Simulation summary

TiNiAl2 [#123] was studied in r²SCAN, where its mean Bader effective charge Q_B of Ti equals 1.07 e, its mean Bader effective charge Q_B of Ni equals -1.49 e and its mean Bader effective charge Q_B of Al equals 0.21 e.
Within r2SCAN+U, NaFeZr2F11 [#12] is found to have a mean Bader effective charge Q_B of Na of 0.92 e, a mean Bader effective charge Q_B of Fe of 1.65 e, a mean Bader effective charge Q_B of Zr of 2.90 e and a mean Bader effective charge Q_B of F of -0.76 e.